Computed values

- Lu2TaNbO8 (P2), Zr substituting for Lu (site 2 of 2), 1 in 4: EV93 total spin moment per cell 0.996 μ_B, maximum spin magnetic moment on a single atom 0.389 μ_B
- MgZnSnO4 (Cm), neutral Sn vacancy (4-fold site), 28-atom cell: TPSS total spin moment per cell 4 μ_B, maximum spin magnetic moment on a single atom 0.544 μ_B
- tetragonal Hf2Co3NiSi4 (P-4m2, tetragonal), Ta_Hf, 1 in 8: r²SCAN (remark: doubtful) total spin moment per cell 4.916 μ_B
- α-PbO2-type GeO2 (Pbcn), V substituting for Ge, 1 in 8: GGA-PBEsol total spin moment per cell 1 μ_B, maximum spin magnetic moment on a single atom 0.802 μ_B
- cubic strontium indate (SrIn2O4) (Fd-3m, cubic), N_O, 1 in 16: r²SCAN total spin moment per cell 1 μ_B, maximum spin magnetic moment on a single atom 0.747 μ_B
- orthorhombic Sc2SSe2 (Immm, orthorhombic), As_Se, 10% As: r²SCAN total spin moment per cell 1 μ_B, maximum spin magnetic moment on a single atom 0.411 μ_B
- orthorhombic MgGeN2 (Pna21), Bi substituting for Ge, 1 in 8: SCAN total spin moment per cell 1 μ_B, maximum spin magnetic moment on a single atom 0.227 μ_B
- coesite (silicon dioxide) (C2/c, monoclinic), Li_Si (site 1 of 2), 1 in 8: optPBE-vdW total spin moment per cell 3 μ_B, maximum spin magnetic moment on a single atom 0.578 μ_B
- geikielite (MgTiO3) (R-3), Cu substituting for Ti, 25% Cu: TPSS total spin moment per cell 1 μ_B, maximum spin magnetic moment on a single atom 0.439 μ_B
- rhombohedral ordered GaP0.375As0.625 (R3m, rhombohedral), neutral v_As (site 1 of 5), 48-atom cell: GAM (remark: doubtful: the moment doesn't fit the electron count, so bands are partly filled on this k-mesh) total spin moment per cell 0.874 μ_B, maximum spin magnetic moment on a single atom 0.104 μ_B
- rhombohedral Sn2BiTaO6 (R3, rhombohedral), Ga_Sn (site 2 of 2), 1 in 8: TPSSh total spin moment per cell 1 μ_B, maximum spin magnetic moment on a single atom 0.348 μ_B
- monoclinic Cu3In2GaSe6 (C2, monoclinic), Mn_Cu (site 2 of 4), 1 in 6: r²SCAN (remark: doubtful: the moment doesn't fit the electron count, so bands are partly filled on this k-mesh) total spin moment per cell 4.631 μ_B, maximum spin magnetic moment on a single atom 4.293 μ_B
- rhombohedral Mg2Cd3S4Te (R3m, rhombohedral), neutral v_Mg (next to 1 S and 3 Te), 40-atom cell: rMS-RPBEl (remark: doubtful) total spin moment per cell 0.222 μ_B, maximum spin magnetic moment on a single atom 0.045 μ_B
- monoclinic Mg3Cu8In (Cm, monoclinic), Mn_Cu (site 1 of 4), 1 in 24: r²SCAN (remark: doubtful) total spin moment per cell 3.451 μ_B
- triclinic Ca3Mn6S2I16 (P1, triclinic), far pair: rVV10 total spin moment per cell 28 μ_B, maximum spin magnetic moment on a single atom 4.502 μ_B, pair binding energy (negative = bound) -0.139 eV
- zircon-type hafnium orthosilicate, Re_Si, 12.5% Re: r²SCAN total spin moment per cell 3 μ_B, maximum spin magnetic moment on a single atom 1.361 μ_B
- Ba3HfFe2O9 (P-3m1), neutral Ba vacancy (site 1 of 2), 30-atom cell: r²SCAN total spin moment per cell 16.08 μ_B, maximum spin magnetic moment on a single atom 3.321 μ_B
- Li17CoO18 (Cm), close pair: WC total spin moment per cell 4 μ_B, maximum spin magnetic moment on a single atom 1.699 μ_B
- monoclinic SnGaF5 (C2/c, monoclinic), Tl_Sn, 1 in 4: r²SCAN total spin moment per cell 0.999 μ_B, maximum spin magnetic moment on a single atom 0.465 μ_B
- L12 TiPt3 (Pm-3m, cubic), Fe_Pt, 1 in 24: HSE06 (remark: doubtful) total spin moment per cell 1.38 μ_B
- monoclinic Ba3V4O13 (C2/c, monoclinic), Br_O (site 1 of 7), 1 in 26: GGA-PBEsol total spin moment per cell 1 μ_B, maximum spin magnetic moment on a single atom 0.311 μ_B
- monoclinic K2PtTe2 (C2/m, monoclinic), Sb_Te, 1 in 14: r²SCAN total spin moment per cell 1 μ_B, maximum spin magnetic moment on a single atom 0.241 μ_B
- tetragonal Rb2GeCl4Br2 (I4/mmm, tetragonal), neutral v_Ge, 36-atom cell: GGA-PBEsol total spin moment per cell 4 μ_B, maximum spin magnetic moment on a single atom 0.724 μ_B
- Ti2MnTe6 (P-3m1), neutral Te vacancy (site 1 of 3), 36-atom cell: HSE06 total spin moment per cell 14.88 μ_B, maximum spin magnetic moment on a single atom 4.108 μ_B
- monoclinic ordered Mg0.125Zn0.875O (Cm, monoclinic), neutral v_Zn (site 5 of 7), 32-atom cell: mBEEF (remark: doubtful: the moment doesn't fit the electron count, so bands are partly filled on this k-mesh) total spin moment per cell 1.811 μ_B, maximum spin magnetic moment on a single atom 0.431 μ_B
- orthorhombic ordered Rb0.6Li0.4I (Immm, orthorhombic), Se_I (4-fold site), 1 in 25: r2SCAN+D3(BJ)-ATM total spin moment per cell 1 μ_B, maximum spin magnetic moment on a single atom 0.488 μ_B
- tetragonal Rb2TeBr4I2 (I4/m, tetragonal), neutral Te_I, 36-atom cell: GGA-PBEsol total spin moment per cell 1 μ_B, maximum spin magnetic moment on a single atom 0.499 μ_B
- ScZn3InO6 (R3m), Cd substituting for In, 1 in 4: BEEF-vdW total spin moment per cell 0.984 μ_B, maximum spin magnetic moment on a single atom 0.119 μ_B
- trigonal Ba3CaFe2O9 (P-3m1, trigonal), neutral Ca_Fe, 30-atom cell: r²SCAN (remark: doubtful: the moment doesn't fit the electron count, so bands are partly filled on this k-mesh) total spin moment per cell 2.248 μ_B, maximum spin magnetic moment on a single atom 2.372 μ_B
- beta-magnesium molybdate, Au_Mo (site 1 of 2), 1 in 4: PBEsol+SOC (remark: doubtful: the moment doesn't fit the electron count, so bands are partly filled on this k-mesh) total spin moment per cell 2.898 μ_B, maximum spin magnetic moment on a single atom 0.601 μ_B, magnitude of the largest atomic orbital magnetic moment 0.025 μ_B
- Hf5MnSb2 (C2/c), neutral Mn-on-Sb antisite, 32-atom cell: GGA-PBEsol (remark: doubtful) total spin moment per cell 2.211 μ_B
- tetragonal tungsten(VI) oxide (P4/nmm, tetragonal), Rh_W, 1 in 8: optPBE-vdW total spin moment per cell 2.999 μ_B, maximum spin magnetic moment on a single atom 0.893 μ_B